DFT results

* S (space group P3221), +1.5% biaxial strain in the (11-20) plane: HSE06+D3 (remark: doubtful) average electron effective mass 0.90 m_e
* SnO (space group Pmn21): HSE06+D3(BJ) (remark: doubtful: the differences between the cells may be largely numerical noise or rounding) average electron effective mass 0.34 m_e
* Li₁₀Zn₄O₉ (space group P4₂/nmc), +0.5% biaxial strain in the (001) plane: HSE06 average electron effective mass 0.52 m_e
* Sc₂GaF₉ (space group P3̄m1): GLLB-SC average electron effective mass 1.10 m_e
* C2H12Tl2N2 (space group P21/c): r2SCAN+D3(BJ) (remark: doubtful) average electron effective mass 1.19 m_e
* ilmenite-type ZnSiO₃ (space group R3̄), +2% biaxial strain in the (10-10) plane: SG4 average electron effective mass 0.34 m_e
* CS₂ (space group P4₂/mnm): LDA average electron effective mass 0.80 m_e
* GeSi₅ (space group P3̄m1), +2% uniaxial strain along [0001]: GLLB-SC average electron effective mass 0.28 m_e